{"formula": "Al", "sg": "Fm-3m", "case": "Ti-F pair (Ti on Al's site and F off-centre on a vacant Al site), 108-site supercell, 3.52 Å apart, on lattice sites 3.99 Å apart, sharing 2 host neighbours, F beside 3 Al", "xc": "DFT-r2SCAN", "nearest F–Al separation [Å]": 1.89, "off-centre shift of fluorine relative to its lattice site [Å]": 1.50}
{"formula": "copper dialuminide (CuAl2)", "sg": "I4/mcm, no. 140", "case": "F at a vacancy trap on the Al sublattice, F in 2-fold Al coordination", "xc": "DFT-r2SCAN", "nearest F–Al separation [Å]": 1.83, "separation between F and the nearest non-vacant Al site of the ideal lattice [Å]": 1.56, "distance from F to the nearest Al vacancy [Å]": 2.0}